Computed values

When a freestanding (111)-oriented monoclinic ZrO₂ (P21/c) thin film with a thickness of 6 cation layers (bare) is calculated with r2SCAN+rVV10 (remark: the same calculation in HSE06 missed its lab check; the k-mesh can miss a band edge), the IP (bulk VBM, average of both sides) is 7.23 eV.
When a Pca2_1 HfO₂ (101) slab in vacuum (8 cation layers) (polar axis c, at +3% biaxial strain, with 1 × (OH⁻ added on the positive face and H⁺ added on the negative face) per 39 Å² cell) is calculated with one-shot HSE06 on r2SCAN+rVV10 orbitals and geometries (remark: this method missed its lab check; sensitive to the arrangement of H; the k-mesh can miss a band edge), the ionisation energy I from bulk Ev at the surface with positive bound charge is 8.36 eV and the bulk-referenced ionization potential of the negatively polarized surface is 6.61 eV.
We ran HSE06 on r2SCAN+rVV10 geometries on a freestanding (001)-oriented monoclinic Hf₀.₅Zr₀.₅O₂ (P21/c) thin film with a thickness of 3 cation layers (Hf and Zr in alternate planes, bare) (remark: this method missed its lab check; it may have no barrier to the lower form; only metastable; the k-mesh can miss a band edge) and found that its bulk-referenced IP of the surface with the higher vacuum energy is 8.47 eV and its E_vac − E_VBM(bulk) on the side with the lower vacuum level is 8.18 eV.